First-principles data

According to DFT (r2SCAN), K2PdAs2 [#63] has a GH of 12.47 GPa, a polycrystalline Young's modulus (Hill) of 31.76 GPa, a ν (Hill average) of 0.273, a polycrystalline longitudinal elastic wave velocity vl of 3.190 km s⁻¹, a polycrystalline shear wave velocity of 1.781 km s⁻¹ and a θD from the mean sound velocity of 193.8 K.
According to SevenNet-0 (machine-learned potential), SnSi2Ge3 [#119] has a GH of 18.91 GPa, a polycrystalline Young's modulus (Hill) of 51.13 GPa, a stiffness matrix element C11 of 83.46 GPa, a stiffness matrix element C12 of 42.28 GPa, a stiffness matrix element C13 of 45.53 GPa and a stiffness matrix element C33 of 84.03 GPa.